Mg(B)–Mg(B) in c-BN (charge -1, spin 1/2, about C2v symmetry, nucleus: B with 4 N at 1.46 to 1.60 Å, 1.46 Å from the atom with the most spin, mean of 2 alike) was studied in r2SCAN on HSE06 geometries (remark: the sign means little, as η is near 1), where its quadrupole coupling eQVzz/h of ¹¹B equals -0.60 MHz.